CH₂CC adsorbed on the (111) facet of CoSi₂ with Si as the terminating layer; RPBE//rev-vdW-DF2 (remark: the same calculation in rev-vdW-DF2 missed its lab check); formation energy (against CH4(g) and H2(g)) 5.29 eV
H-passivated Si(001)-(2×1) with one Ge atom immediately below the reaction site, reaction H* + H* → H2(g) (recombinative desorption) at the two atoms of one dimer (Si-H and Si-H), 2.36 nm² simulation cell; HSE06-D3(BJ)//r2SCAN+rVV10 (remark: r2SCAN+rVV10 missed its lab check on barriers); activation barrier 2.64 eV; reverse barrier (from the adsorbed products) 0.54 eV
organosilicate glass (SiCOH) with CH3/Si = 1 (Si₂₂C₂₂O₃₃H₆₆ model), one triplet O2 molecule, energetically preferred site in one glass model, centered 1.1 Å from the nearest atom of the unperturbed network, closest approach O–H at 2.60 Å; rev-vdW-DF2 on r2SCAN+rVV10 geometries (remark: not checked against measurements; the glass is a bond-switching model; the search can miss sites where the gas takes an electron or reacts); solution energy (from the free gas, negative if bound) -0.15 eV
hydroxylated α-Al₂O₃ (0001) facet with bridge-bonded OH at a surface concentration of 15.3/nm², Mg atom (bonded to 5 C, and to 2 O of the surface) of intact adsorbed MgCp2, surface coverage 0.73 nm⁻²; r2SCAN ΔSCF on r2SCAN+rVV10 geometries (remark: not checked against measurements; partly dissociated, with a bond stretched by over 18%); core-level Mg 2p3/2 binding-energy shift (relative to Mg bonded to 10 C in gaseous MgCp2) -1.45 eV; initial-state part of the Mg 2p3/2 shift (relative to Mg bonded to 10 C in gaseous MgCp2) -0.62 eV; final-state (screening) part of the Mg 2p3/2 shift (relative to Mg bonded to 10 C in gaseous MgCp2) -0.83 eV
elementary step *Ir(hfac)(CO)₂ → *Ir(CO)₂ + *hfac over Ir(111), hfac: hexafluoroacetylacetonate; optB88-vdW//rev-vdW-DF2 (remark: the same calculation in rev-vdW-DF2 missed its lab check; DFT didn't follow the whole path); activation barrier from the adsorbed reactant 0.87 eV; energy of the transition state relative to the gas-phase reactant -1.97 eV
amorphous InGaZnO₄ with 6.9 OH groups per square nanometer, reaction O-H* + O-AlMe(OiPr)* → (O)2Al(OiPr)* + CH4 (later ligand exchange; following O-H* + AlMe2(OiPr) → O-AlMe(OiPr)* + CH4; the grafted Al is bonded to two O of the surface), 1.16 nm² simulation cell; r2SCAN+rVV10 (remark: not checked against measurements; one patch of a glass that a learned potential made); reaction energy (to the separated products) 1.00 eV; reaction energy (to the separated products, at the best site found) 0.75 eV; reaction energy (to the adsorbed products, before desorption) 0.79 eV; desorption energy of the gaseous product 0.21 eV
Al3Ti (I4/mmm), 0.2 at.% excess Ti, D022 structure; r2SCAN + transition-state theory with r2SCAN vibrations (remark: this method missed its lab check on diffusion in compounds; uses lower magnetic states in which it wasn't relaxed); Arrhenius activation energy at 300 °C of the net-transport (not tracer) diffusivity of Ti (in the basal plane) 3.19 eV; log10 of the net-transport (not tracer) diffusivity of Ti in cm²/s at 100 °C (in the basal plane) -46.3; log10 of the net-transport (not tracer) diffusivity of Ti in cm²/s at 300 °C (in the basal plane) -31.3; log10 of the net-transport (not tracer) diffusivity of Ti in cm²/s at 400 °C (in the basal plane) -27.1; prefactor of the net-transport (not tracer) diffusivity of Ti (in the basal plane) 0.0006 cm²/s; activation volume of the net-transport (not tracer) diffusivity of Ti (in the basal plane) 1.01 atomic volumes
Ti_Se defect in a free-standing 2H-WSe₂ monolayer; HSE (remark: such sites, shapes and spins missed their lab check); net spin moment (charge +1) 1 μB; distance from the Ti atom to its nearest neighbour, W (charge +1) 2.58 Å; Bader charge of the Ti atom (charge +1) 1.16 e; net spin moment (charge 0) 0.0 μB; distance from the Ti atom to its nearest neighbour, W (charge 0) 2.61 Å; Bader charge of the Ti atom (charge 0) 1.12 e